[GGA-PBEsol] α-Ga2O3 (R-3c), Mn on Ga's site, charge +1, 3 unpaired electrons: on-site force constant of Mn (softest direction) = 25.3 eV/Å², on-site force constant of Mn (intermediate direction) = 27.5 eV/Å², on-site force constant of Mn (stiffest direction) = 27.5 eV/Å²